Calculated properties

MoSe₃TeZr (P3m1, trigonal), (0001) in-plane biaxial strain of +1% by hybrid DFT (HSE06) => calculated energy band gap 0.0 eV
Cu2ScAlSe4 (I-42m) by BLYP => calculated energy band gap 1.1 eV
AsBaFZn (P4/nmm, tetragonal) by GW (G0W0 from PBE) => calculated energy band gap 0.9 eV
PdCuAl2 (P4/mmm) by SCAN+rVV10 => calculated energy band gap 0.0 eV
ordered In₀.₂₅Ga₀.₅Al₀.₂₅As (I4̄, tetragonal) by evGW@r2SCAN => calculated energy band gap 1.7 eV
Rh2AuGe (P4/mmm) by hybrid DFT (HSE06) => calculated energy band gap 0.0 eV
BrCsHI (Pm, monoclinic) by hybrid DFT (HSE06) => calculated energy band gap 4.8 eV
NbPtS₃Se (P3m1, trigonal) by DFT (PBEsol) => calculated energy band gap 0.0 eV